Calculated properties

[PBEsol on HSE06 geometries] quartz (SiO2) in P3221, P atom occupying a Si lattice site paired with a B atom occupying a Si lattice site, q = -1, S = 1/2, approximately C1 symmetry (remark: this charge is never the stable one): total net spin on boron atoms = 0.00 electrons, total net spin on oxygen atoms = 0.50 electrons, total net spin on phosphorus atoms = 0.48 electrons, total net spin on silicon atoms = 0.02 electrons
[r²SCAN+rVV10//rev-vdW-DF2] CH3CHNCH3 on the Sc/Si-terminated ScSi(010) surface (c < a < b setting) (remark: the same calculation in rev-vdW-DF2 missed its lab check on binding energies; the program warned about an electronic state): harmonic-oscillator adsorption free energy at 10 Pa, 200 °C = -0.39 eV, harmonic-oscillator adsorption free energy at 10 Pa, 300 °C = -0.13 eV, harmonic-oscillator adsorption free energy at 10 Pa, 400 °C = 0.14 eV
[PBE0-D3(BJ)/SMD//B3LYP-D4] wet-etch step in which HF in water breaks the SiHF-Si bond on a Si(100)-like edge of the H-capped Si10 cage, 3 additional explicit water molecules, 1 M etchant, associative mechanism (remark: this method missed its lab check; the change with temperature is unreliable; B3LYP-D4 and ωB97M-V disagree, so the saddle may be misplaced): log10 of the Eyring rate constant per bond (s⁻¹) at 80 °C and 1 M etchant = 0.1
[RPBE] O at the coincidence boundary between Mo (110) and TiN (001), A = 0.84 nm² per solute, coincidence lattice of 12:10 surface meshes, azimuthal rotation 26.2°, TiN strained by -1.9% and -4.1% (remark: the same calculation in r2SCAN missed its lab check; an idealized interface, with no sites tried inside the TiN; the fracture surfaces are metastable): Rice-Wang ΔW_sep per solute, solute retained on the cleaved TiN surface (< 0 embrittling) = -0.83 eV
[PBEsol at r²SCAN's lattice] diamond cubic Si in Fd-3m, Sb on a lattice site paired with C on a lattice site, charge 0, C3v symmetry, local vibrational mode: the only one, 2-fold degenerate: harmonic frequency calculated in the 64-atom host supercell with one k-point = 659 cm^-1
[PBE0-D3(BJ)//ωB97X-D3(BJ)] gas-phase electron-impact dissociative ionization e + SiHCl2I → SiCl2I⁺ + H + 2e (remark: not checked against measurements): thermodynamic threshold (T = 0 K) = 11.24 eV
[optB88-vdW//rev-vdW-DF2] the reaction SiOCH(CH2N(CH3)2)(CH3)* → dmap* + Si* on Ni/Si-terminated NiSi(111) precovered with 7.8 O per nm², 1.16 nm² cell, dmap: 1-dimethylamino-2-propoxide (remark: not checked against measurements; the surface itself rearranges; the layer rearranges into a lower form than its reference; the layer has a lower arrangement that the search missed; the search may have missed a lower arrangement of the layer): ΔrE for separately adsorbed species = -0.32 eV
[DD-PBE0 on HSE06 geometries] bixbyite In2O3 in Ia-3, O vacancy defect, charge +1, spin 1/2, about C1 symmetry, nucleus: In with 5 O at 2.11 to 2.16 Å, 4.06 Å from the atom with the most spin (remark: probably depends on the cell's size): ¹¹⁵In nuclear quadrupole coupling constant = 225 MHz, spin density integrated over the atom's Voronoi cell = 0.092 electrons
[PBEsol] B3 AlAs, Cu atom occupying an Al lattice site, charge state -2: Cu self-force constant (same in all directions) = 6.1 eV/Å²
[optB88-vdW//rev-vdW-DF2] adsorbed SiF4 on Si-terminated NiSi2(111) (remark: the same calculation in rev-vdW-DF2 missed its lab check on binding energies): harmonic-oscillator adsorption free energy at 10 Pa, 200 °C = 0.80 eV, harmonic-oscillator adsorption free energy at 10 Pa, 300 °C = 1.01 eV, harmonic-oscillator adsorption free energy at 10 Pa, 400 °C = 1.21 eV
[RPBE] C2H4 adsorbed on bare NiAl(110), coverage 1.08 per nm², intact (remark: the same calculation in r2SCAN+rVV10 missed its lab check): adsorption energy E_ads (negative = exothermic) = 0.06 eV
[RPBE on rescaled r²SCAN geometries] VC in Fm-3m, V_C–H complex, hydrogen absorbed from gaseous H2 at a site bordered by 6 V, counting the cost of creating the vacancy by moving one C to its elemental phase (remark: not checked against measurements; run without spin, though r2SCAN would give the crystal moments): solution energy without ZPE correction = -0.66 eV, solution energy with zero-point vibrational energy (ZPVE) evaluated at the r2SCAN level = -0.66 eV
[PBE0-D3(BJ)] gas-phase reaction Fe(dmae)2 → Fe(dmae) + dmae, dmae: 2-dimethylaminoethoxo (remark: not checked against measurements; the functionals disagree widely; a ground state's spin is unsure): bond strength as the dissociation enthalpy at T = 298 K = 429.3 kJ/mol, entropy of reaction at 298 K and 1 bar = 213 J/(mol K)
[scalar-relativistic PBE0] pair of neutral Ar and Pb atoms in vacuum, ΔE = E_pair − ΣE_atom, lowest electronic state identified (remark: not checked against measurements; lacks spin-orbit coupling, which matters here): interaction potential at an internuclear distance of 1.6 Å = 19.57 eV, interaction potential at an internuclear distance of 1.8 Å = 9.432 eV, interaction potential at an internuclear distance of 2 Å = 4.501 eV, interaction potential at an internuclear distance of 2.2 Å = 2.093 eV, interaction potential at an internuclear distance of 2.4 Å = 0.926 eV, interaction potential at an internuclear distance of 2.6 Å = 0.374 eV
[rev-vdW-DF2] NO adsorbed on Ru(10-15) (remark: this method missed its lab check): E_ads (negative if bound) = -3.22 eV, reaction energy to form it from the gases NH3, H2O and H2 = 0.99 eV
[PBE0-D3(BJ)] gas-phase reaction Sc2Cl6 → 2 ScCl3 (remark: not checked against measurements): ΔH_diss(298 K) = 197.0 kJ/mol, entropy of reaction at 298 K and 1 bar = 172 J/(mol K)
[RPBE] CoSi2 in Fm-3m, Ag on Si's site (remark: not checked against measurements): E_f − E_f,min for Ag sites, Co-rich limit bounded by zero native defect formation energy = 0.00 eV, E_f − E_f,min for Ag sites, Si-rich limit bounded by zero native defect formation energy = 1.35 eV, formation energy relative to the most stable Ag site, at the midpoint of the chemical potential range = 0.67 eV
[DD-PBE0 on HSE06 geometries] InGaZnO4 in P2/m, Zn on the Ga site, Ga and Zn arranged in rows, 0 charge state, total spin 1/2, symmetry close to Cs: total net spin on gallium atoms = -0.01 electrons, total net spin on indium atoms = 0.00 electrons, total net spin on oxygen atoms = 1.00 electrons, total net spin on zinc atoms = 0.01 electrons
[rev-vdW-DF2] ring-closed CH2CH2CH2CHCHCH adsorbed on the silicon-terminated (110) face of Mo3Si: smallest bond length between C of the adsorbate and Mo of the surface = 2.66 Å, smallest bond length between C of the adsorbate and Si of the surface = 1.95 Å, maximum C–C bond distance in the adsorbate = 1.53 Å
[r²SCAN-D4//ωB97X-D3(BJ)] gas-phase dissociative ionization e⁻ + SiH2MeCl → SiHMeCl + H⁺ + 2 e⁻ (remark: not checked against measurements): thermodynamic threshold (T = 0 K) = 17.33 eV
[r2SCAN] diamond-cubic Ge in Fd-3m, B migration by the interstitial mechanism, path: the lowest for long-range travel, charge +1 (remark: a rival form or path lies close; this method missed its lab check): pressure derivative of the migration barrier, dE_m/dP = -1.7 Å³, dE_m/dε for in-plane biaxial strain, (001) plane (ε > 0 in tension) = 10 meV/%, lower limit over orientations of the slope of hopping barrier versus tensile strain, uniaxial loading along [110] = -8 meV/%, max. dE_m/dε over orientations (uniaxial stress ∥ [110], tensile ε > 0) = 18 meV/%
[r²SCAN+rVV10] polar o-phase (Pca21) Hf0.5Zr0.5O2 (111) film with 3 layers of metal ions and vacuum on both sides, [001] polar axis, Hf and Zr on alternating atomic planes, pristine surfaces (remark: not checked against measurements): mean cation–O bond length for 2-coordinate O on the negatively polarized surface = 1.99 Å, average Bader charge of 2-fold cation-coordinated oxygen at the negatively polarized surface = -1.25 e, mean cation–O bond length for 3-coordinate O on the negatively polarized surface = 2.15 Å, average Bader charge of 3-fold cation-coordinated oxygen at the negatively polarized surface = -1.34 e, mean cation–O bond length for 4-coordinate O on the negatively polarized surface = 2.20 Å, average Bader charge of 4-fold cation-coordinated oxygen at the negatively polarized surface = -1.34 e
[r²SCAN+rVV10] S substituting for Co at the coincidence interface of Si-terminated CoSi2(111) with two sheets of graphene, substituting for Co 0.9 Å from the interface plane, one solute atom per 1.10 nm², matched at 3:7 surface cells, rotated by 10.9°, graphene strained by 0.1% and 0.1% (remark: not checked against measurements; an idealized interface, with no sites tried inside the graphene; the solute relaxes over 1 Å off that site): segregation energy relative to a substitutional site in bulk CoSi2 (negative = favorable segregation) = -1.80 eV
[HSE06] rutile GeO2 in P42/mnm, Ru diffusing interstitially, path: the lowest for long-range travel along one line, charge +2 (remark: not checked against measurements): diffusion barrier = 2.76 eV
[ωB97X-D3(BJ)] the gas-phase reaction MoH2Cp2 + Si(NH2)4 → MoH2(NHSi(NH2)3)Cp + CpH, second reactant: a molecular model of an amino group; surface modeled: silicon nitride: d(H–C) of the new bond in the second product = 1.11 Å, BO_Mayer(H–C) of the new bond in product 2 = 0.92
[binary-encounter-Bethe (BEB) theory on Hartree-Fock orbitals with an ωB97M-V threshold] gaseous GaH2F, name: fluorodihydridogallium (remark: not checked against measurements): total electron-impact ionization cross section at 100 eV = 4.48 Å², total electron-impact ionization cross section at 200 eV = 3.94 Å², total electron-impact ionization cross section at 500 eV = 2.63 Å², total electron-impact ionization cross section at 1000 eV = 1.71 Å²
[ωB97X-D3(BJ)] the gas-phase abstraction In(CH3)3 + H → In(CH2)(CH3)2 + H2: charge on In in the first product from Hirshfeld population analysis = 0.58 e, r(H-H) for the newly formed bond in product 2 = 0.76 Å, Mayer BO (new H-H bond, product 2) = 1.00
[r²SCAN+rVV10] short-circuited V(001)/PbTiO3(001)/V(001) capacitor with a tetragonal P4mm film, 17 cation planes thick, ending in PbO, bcc V strained to fit the film, abrupt single-domain model, planes counted from the interface that the polarization points away from (remark: not checked against measurements; the electrode is strained by up to 7.9%): mean cation Bader charge q_Bader in cation plane 1 = 1.25 e, mean cation Bader charge q_Bader in cation plane 2 = 2.28 e, mean cation Bader charge q_Bader in cation plane 3 = 1.42 e, mean cation Bader charge q_Bader in cation plane 4 = 2.28 e, mean cation Bader charge q_Bader in cation plane 5 = 1.42 e, mean cation Bader charge q_Bader in cation plane 6 = 2.28 e
[rev-vdW-DF2//r²SCAN+rVV10] H-terminated Si(001)-(2×1), neutral Pb atom on Si's site, periodic cell with a 2.36 nm² cross section (remark: r2SCAN+rVV10 missed its lab check): segregation energy from the ninth atomic layer to the sixth atomic layer (negative if favourable) = -0.02 eV
[TASK] O-vacancy defect near the interface of an amorphous Al2O3 film on amorphous InGaZn4O7, site with 2 In and 2 Zn neighbors in amorphous InGaZn4O7, 1.4 Å away from interface 2 (remark: one site in one model; shallow levels aren't counted; a lower structure may be missing): lowest-formation-energy charge state with the Fermi level at the valence band edge of amorphous InGaZn4O7 = 2 e, q(EF = E_CBM), a-InGaZn4O7 = 0.00 e
[transition-state theory on rev-vdW-DF2//r²SCAN+rVV10] clean platinum (111) surface, MoCl5 adsorbed on a full inhibitor layer of 3-hexyne (bound by hexyne → C6H9* + ½ H2; 3.0 per nm²), less one molecule per cell,, 1.67 nm² supercell, gas pressure 10 Pa (remark: not checked against measurements; with estimated vibrations): log10 of the equilibrium fractional coverage by the intact molecule at 400 °C, ignoring reactions = -3.2
[transition-state theory on optB88-vdW//r²SCAN+rVV10] bare TiSi2 (C54) (001), reaction Mo(MeCp)(CO)2(NO) → O* + C8H7MoNO2* (Mo(MeCp)(CO)2(NO) = dicarbonyl(methylcyclopentadienyl)(nitrosyl)molybdenum), 1.57 nm² supercell, gas pressure 10 Pa (remark: r2SCAN+rVV10 missed its lab check on sticking probabilities; other bonds change too; the adsorbed molecule has a nearly broken bond; the slab has a lower form): base-10 logarithm of the per-site net rate in s⁻¹ at 150 °C, assuming no competing reactions = 4.2, base-10 logarithm of the per-site net rate in s⁻¹ at 250 °C, assuming no competing reactions = 4.2, base-10 logarithm of the per-site net rate in s⁻¹ at 350 °C, assuming no competing reactions = 4.1, base-10 logarithm of the per-site net rate in s⁻¹ at 450 °C, assuming no competing reactions = 4.1